Crystal; Case; Theory; Remark; Result
hydroxylated monoclinic ZrO2 (001) surface with 7.5 bridging OH/nm², after uptake of 3.7 HF/nm²; reaction HF(g) → HF(surface, split or whole), 1.07 nm² slab cell; r2SCAN+rVV10; not checked against measurements; "mean reaction energy (from zero up to this coverage) -1.55 eV; mean reaction energy (from 1.9 per nm² up to this coverage) -1.45 eV"
Si(111)(2×2) + 11.7 F/nm², adsorbed on the bare adatom–rest-atom surface; reaction HF(g) → F(surface) + 1/2 H2(g), 1.53 nm² slab cell; HSE06//r2SCAN+rVV10; "r2SCAN+rVV10 missed its lab check on metals; a rebuilt layer, which a real surface needn't reach"; mean reaction energy (from zero up to this coverage) -1.68 eV
tungsten (110) surface with a half-monolayer (2×1) oxygen overlayer in threefold hollow sites, after adsorption of 7.1 chlorine atoms per square nanometer; reaction 1/2 Cl2(g) → Cl(surface), 1.13 nm² slab cell; RPBE//r2SCAN+rVV10; "r2SCAN+rVV10 missed its lab check; a rebuilt layer, which a real surface needn't reach"; "mean reaction energy (from zero up to this coverage) -1.29 eV; mean reaction energy (from 3.5 per nm² up to this coverage) -0.78 eV"
initially bare rutile GeO2(110), after replacing 2.8 O per nm² by 2 F each; reaction O(surface) + F2(g) → 2 F(surface) + 1/2 O2(g), 1.07 nm² cell; HSE06//r2SCAN+rVV10; "not checked against measurements; sensitive to the slab's thickness"; mean reaction energy (from zero up to this coverage) -4.50 eV
diamond(111), with one H on each top C atom, after adsorbing 9.1 O per nm²; reaction O(g) → O(surface), 0.88 nm² slab cell; rev-vdW-DF2//r2SCAN+rVV10; r2SCAN+rVV10 missed its lab check on metals; mean reaction energy (from zero up to this coverage) -4.90 eV
Ir(100) slab, initially bare, with F surface coverage of 10.2 atoms per square nanometre; reaction F(g) → F(surface), 1.18 nm² slab cell; r2SCAN+rVV10; this method missed its lab check; mean reaction energy (from zero up to this coverage) -3.71 eV
4H polytype SiC(11-20), adsorbed S coverage 14.9 nm⁻² on the initially clean surface; reaction H2S(g) → S(surface) + H2(g), 1.07 nm² slab cell; HSE06//r2SCAN+rVV10; "r2SCAN+rVV10 missed its lab check on metals; a rebuilt layer, which a real surface needn't reach"; mean reaction energy (from zero up to this coverage) -0.32 eV
initially bare HfN(100), after adsorbing 4.9 F per nm²; reaction 1/2 F2(g) → F(surface), 0.81 nm² cell; RPBE//r2SCAN+rVV10; "not checked against measurements; r2SCAN+rVV10's magnetism here may be an artefact"; "mean reaction energy (from zero up to this coverage) -4.92 eV; mean reaction energy (from 2.5 per nm² up to this coverage) -4.88 eV"
Ge(110), with one H on each top Ge atom, after adsorbing 1.5 H per nm²; reaction H(g) → H(surface), 1.36 nm² cell; rev-vdW-DF2//r2SCAN+rVV10; "r2SCAN+rVV10 missed its lab check on metals; a rebuilt layer, which a real surface needn't reach"; mean reaction energy (from zero up to this coverage) -2.11 eV
Al(100) slab, initially bare, with N surface coverage of 9.4 atoms per square nanometre; reaction N(g) → N(surface), 1.27 nm² slab cell; RPBE//r2SCAN+rVV10; "r2SCAN+rVV10 missed its lab check; a rebuilt layer, which a real surface needn't reach"; mean reaction energy (from zero up to this coverage) -6.52 eV
Ag(111) slab, initially bare, with N surface coverage of 10.4 atoms per square nanometre; reaction NH3(g) → N(surface) + 3/2 H2(g), 0.86 nm² slab cell; RPBE//r2SCAN+rVV10; "r2SCAN+rVV10 missed its lab check; a rebuilt layer, which a real surface needn't reach"; mean reaction energy (from zero up to this coverage) 3.82 eV
bare SrO-terminated tetragonal SrTiO3(001) after adsorption of 2.5 HBr per nm²; reaction HBr(g) → HBr(surface, split or whole), 1.21 nm² slab cell; HSE06//r2SCAN+rVV10; not checked against measurements; "mean reaction energy (from zero up to this coverage) -2.42 eV; mean reaction energy (from 0.8 per nm² up to this coverage) -2.25 eV"
initially bare ZrN(100) with 1.2 N per nm² removed and 3 Cl put in place of each; reaction N(surface) + 3 HCl(g) → 3 Cl(surface) + NH3(g), 0.84 nm² slab cell; RPBE//r2SCAN+rVV10; not checked against measurements; mean reaction energy (from zero up to this coverage) -3.76 eV
initially bare In0.5Ga0.5As(110), after adsorbing 5.5 Cl per nm²; reaction Cl(g) → Cl(surface), 1.46 nm² cell; r2SCAN+rVV10; "this method missed its lab check on metals; a rebuilt layer, which a real surface needn't reach; the alloy is an ordered stand-in"; mean reaction energy (from zero up to this coverage) -3.27 eV
AlN(0001) with a 3:4 F:top-layer Al ratio, after substitution of 3.0 N nm⁻² by 3 F apiece; reaction N(surface) + 3/2 F2(g) → 3 F(surface) + 1/2 N2(g), 1.00 nm² slab cell; rev-vdW-DF2//r2SCAN+rVV10; "not checked against measurements; a rebuilt layer, which a real surface needn't reach; the polar slab has an unscreened field"; mean reaction energy (from zero up to this coverage) -11.51 eV
surface-fluorinated α-Al2O3(0001) having 15.3 bridge-bonded F/nm² and then taking up 2.9 HF/nm²; reaction HF(g) → HF(surface, split or whole), 1.37 nm² slab cell; rev-vdW-DF2//r2SCAN+rVV10; "not checked against measurements; a rebuilt layer, which a real surface needn't reach"; "mean reaction energy (from zero up to this coverage) -0.66 eV; mean reaction energy (from 1.5 per nm² up to this coverage) -0.81 eV"
Ru(10-10) slab, initially bare, with Cl surface coverage of 13.1 atoms per square nanometre; reaction 1/2 Cl2(g) → Cl(surface), 0.92 nm² slab cell; RPBE//r2SCAN+rVV10; "r2SCAN+rVV10 missed its lab check; a rebuilt layer, which a real surface needn't reach; r2SCAN+rVV10's magnetism here may be an artefact"; "mean reaction energy (from zero up to this coverage) -1.27 eV; mean reaction energy (from 8.7 per nm² up to this coverage) -0.25 eV"
initially bare InP(110), after adsorbing 24.5 O per nm²; reaction 1/2 O2(g) → O(surface), 1.47 nm² cell; r2SCAN+rVV10; "this method missed its lab check on metals; a rebuilt layer, which a real surface needn't reach"; "mean reaction energy (from zero up to this coverage) -3.11 eV; mean reaction energy (from 16.3 per nm² up to this coverage) -3.05 eV"
Mo(211) slab, initially bare, with N surface coverage of 6.2 atoms per square nanometre; reaction N(g) → N(surface), 0.97 nm² slab cell; rev-vdW-DF2//r2SCAN+rVV10; "r2SCAN+rVV10 missed its lab check; r2SCAN+rVV10's magnetism here may be an artefact"; mean reaction energy (from zero up to this coverage) -6.75 eV
Rh(111) slab, initially bare, with N surface coverage of 5.4 atoms per square nanometre; reaction 1/2 N2(g) → N(surface), 0.75 nm² slab cell; rev-vdW-DF2//r2SCAN+rVV10; "r2SCAN+rVV10 missed its lab check; r2SCAN+rVV10's magnetism here may be an artefact"; "mean reaction energy (from zero up to this coverage) -0.35 eV; mean reaction energy (from 4.0 per nm² up to this coverage) -0.21 eV"
rearranged, otherwise bare β-Si3N4(0001) slab with H adatoms at an areal density of 5.3 nm⁻²; reaction 1/2 H2(g) → H(surface), 1.50 nm² slab cell; rev-vdW-DF2//r2SCAN+rVV10; "not checked against measurements; a rebuilt layer, which a real surface needn't reach; its edge-sharing tetrahedra may be unusually reactive"; "mean reaction energy (from zero up to this coverage) -1.20 eV; mean reaction energy (from 4.0 per nm² up to this coverage) -0.81 eV"
Au(100) slab, initially bare, with I surface coverage of 11.9 atoms per square nanometre; reaction 1/2 I2(g) → I(surface), 1.34 nm² slab cell; rev-vdW-DF2//r2SCAN+rVV10; "r2SCAN+rVV10 missed its lab check; a lower structure may exist; a rebuilt layer, which a real surface needn't reach"; "mean reaction energy (from zero up to this coverage) -0.75 eV; mean reaction energy (from 8.9 per nm² up to this coverage) -0.47 eV"
Pd(111) slab, initially bare, with Cl surface coverage of 15.3 atoms per square nanometre; reaction 1/2 Cl2(g) → Cl(surface), 0.79 nm² slab cell; RPBE//r2SCAN+rVV10; "r2SCAN+rVV10 missed its lab check; a rebuilt layer, which a real surface needn't reach; its electronic state is in doubt; r2SCAN+rVV10's magnetism here may be an artefact"; "mean reaction energy (from zero up to this coverage) -0.65 eV; mean reaction energy (from 11.5 per nm² up to this coverage) -0.21 eV"
rearranged bare C54-TiSi2(001) carrying 0.6 adsorbed S per nm²; reaction H2S(g) → S(surface) + H2(g), 1.57 nm² slab cell; RPBE//r2SCAN+rVV10; "not checked against measurements; a rebuilt layer, which a real surface needn't reach"; mean reaction energy (from zero up to this coverage) -1.62 eV